Simulation summary

At the DFT (PBEsol) level, alpha-quartz SiO2 (P3_221) (biaxially strained by +2% in the (0001) plane) shows an E(ε) − E(0) of 1.629 meV atom⁻¹ and a mean in-plane stress (negative in compression) of 1.380 GPa.
At the GFN1-xTB (tight binding) level, a 2D form of MoSSe (strained -2% along both in-plane axes) shows an E(ε) − E(0) of 8.205 meV atom⁻¹ and a mean in-plane 2D stress (positive = tensile) of -2.147 N/m.
According to PET-OMat-S+D3(BJ) (machine-learned potential), orthorhombic ZrTe5 (Cmcm) (uniaxial strain ∥ [100]: +3%, transverse dimensions constant) has an E(ε) − E(0) of 5.504 meV atom⁻¹ and a tension-positive uniaxial stress of 1.901 GPa.
At the PET-OMat-S (machine-learned potential) level, hexagonal TiCoGe (P-62m) (under biaxial strain of +2.4% in the (11-20) plane, other dimensions fixed) shows an E(ε) − E(0) of 17.39 meV atom⁻¹ and a mean in-plane stress (negative in compression) of 7.958 GPa.
At the GFN1-xTB (tight binding) level, rhombohedral Ge3Si2 (R-3m) (biaxially strained by -2.4% in the (0001) plane) shows an E(ε) − E(0) of 14.00 meV atom⁻¹ and a mean in-plane stress (negative in compression) of -4.114 GPa.
At the PET-MAD-S 1.6 (machine-learned potential) level, a 2D form of SnGeBi4Te8 (+1.5% in-plane uniaxial strain perpendicular to the shortest lattice vector) shows an E(ε) − E(0) of 1.098 meV atom⁻¹ and a 2D uniaxial stress σ (positive in tension) of 0.922 N/m.
At the PET-OMat-S (machine-learned potential) level, a 2D form of Mo3ReS8 (strained -1% along both in-plane axes) shows an E(ε) − E(0) of 2.874 meV atom⁻¹ and a mean in-plane 2D stress (positive = tensile) of -1.585 N/m.
According to DFT-LDA, trigonal CaZnO2 (P3m1) (biaxially strained by -4.5% in the (11-20) plane) has an E(ε) − E(0) of 15.31 meV atom⁻¹ and a mean in-plane stress (negative in compression) of -2.882 GPa.
According to DFT (PBEsol), cotunnite (PbCl2) (Pnma) (biaxially strained by +4.5% in the (001) plane) has an E(ε) − E(0) of 14.53 meV atom⁻¹ and a mean in-plane stress (negative in compression) of 1.917 GPa.
At the PET-MAD-S 1.6 (machine-learned potential) level, trigonal BaSi2 (biaxially strained by -3% in the (0001) plane) shows an E(ε) − E(0) of 15.65 meV atom⁻¹ and a mean in-plane stress (negative in compression) of -3.675 GPa.
According to DFT (PBE), cubic Cu2O (Pn-3m) (+0.75% axial strain in the [001] direction) has an E(ε) − E(0) of 0.012 meV atom⁻¹ and a tension-positive uniaxial stress of 0.185 GPa.
At the SevenNet-l3i5 (machine-learned potential) level, tetragonal Ca4PSbO (I4mm) (biaxially strained by +0.8% in the (001) plane) shows an E(ε) − E(0) of 1.179 meV atom⁻¹ and a mean in-plane stress (negative in compression) of 0.959 GPa.